First-principles data

Calculations on ScGa2AlO6 (space group No. 146) (-1.2% uniaxial strain along [0001]) with PBEsol yield a strain energy per atom of 1.242 meV atom⁻¹ and a σ (uniaxial, tension positive) of -3.079 GPa.
With SevenNet-0 (machine-learned potential), we obtain for ordered NiGe0.125Si0.875 (space group No. 6) (+1.5% biaxial strain in the (100) plane) a strain energy per atom of 1.822 meV atom⁻¹ and a mean in-plane stress (negative in compression) of 1.557 GPa.
Calculations on CoNiCu (space group No. 8) (-2% uniaxial strain along [010]) with MACE-MPA-0 (machine-learned potential) yield a strain energy per atom of 3.044 meV atom⁻¹ and a σ (uniaxial, tension positive) of -4.548 GPa.
Calculations on HfPtSe4 (space group No. 10) (+3% biaxial strain in the (100) plane) with PBE+D3(BJ) yield a strain energy per atom of 13.38 meV atom⁻¹ and a mean in-plane stress (negative in compression) of 3.198 GPa.
Calculations on MgSb2O6 (space group P42/mnm) (-1.5% biaxial strain in the (001) plane) with PET-OMat-S+D3(BJ) (machine-learned potential) yield a strain energy per atom of 5.198 meV atom⁻¹ and a mean in-plane stress (negative in compression) of -4.982 GPa.
With PBEsol, we obtain for GeSi2O6 (space group No. 5) (+1% biaxial strain in the (001) plane) a strain energy per atom of 0.297 meV atom⁻¹ and a mean in-plane stress (negative in compression) of 0.719 GPa.
Calculations on Ba3SnTi2O9 (space group No. 123) (+1% biaxial strain in the (100) plane, other dimensions held) with r²SCAN+D3(BJ)-ATM yield a strain energy per atom of 3.362 meV atom⁻¹ and a mean in-plane stress (negative in compression) of 3.979 GPa.
Calculations on CsNaCl2 (space group R-3m) (-1.5% biaxial strain in the (0001) plane) with PET-OMAD-S (machine-learned potential) yield a strain energy per atom of 1.125 meV atom⁻¹ and a mean in-plane stress (negative in compression) of -0.402 GPa.
Calculations on ZnSnPAs (space group No. 24) (-1% biaxial strain in the (001) plane) with PBE yield a strain energy per atom of 1.514 meV atom⁻¹ and a mean in-plane stress (negative in compression) of -0.953 GPa.
With MACE-MPA-0 (machine-learned potential), we obtain for SnPbGe2 (space group No. 160) (+1% uniaxial strain along [0001]) a strain energy per atom of 0.464 meV atom⁻¹ and a σ (uniaxial, tension positive) of 0.490 GPa.
Calculations on alpha-Si3N4 (+3% biaxial strain in the (0001) plane, other dimensions held) with LDA yield a strain energy per atom of 30.78 meV atom⁻¹ and a mean in-plane stress (negative in compression) of 15.02 GPa.
With PET-MAD-S 1.6 (machine-learned potential), we obtain for a sheet of SnSSe (-1.6% biaxial strain in its plane) a strain energy per atom of 6.193 meV atom⁻¹ and a mean in-plane stress (σxx + σyy)/2 (negative in compression) of -1.573 N/m.
With EAM (force field), we obtain for Co4Pd3Ni (space group No. 38) (-2% biaxial strain in the (001) plane) a strain energy per atom of 7.406 meV atom⁻¹ and a mean in-plane stress (negative in compression) of -4.596 GPa.
With rev-vdW-DF2, we obtain for WMoS2Te2 (space group No. 187) (+3.6% shear strain between [11-20] and [1-100]) a strain energy per atom of 3.849 meV atom⁻¹ and a shear component of the stress tensor of 2.066 GPa.
With LDA, we obtain for In2PAs (space group Cm) (+1.6% biaxial strain in the (001) plane, other dimensions held) a strain energy per atom of 6.238 meV atom⁻¹ and a mean in-plane stress (negative in compression) of 2.309 GPa.
With MACE-MPA-0 (machine-learned potential), we obtain for Ru5Pt3 (space group No. 187) (+2% biaxial strain in the (0001) plane) a strain energy per atom of 20.75 meV atom⁻¹ and a mean in-plane stress (negative in compression) of 10.79 GPa.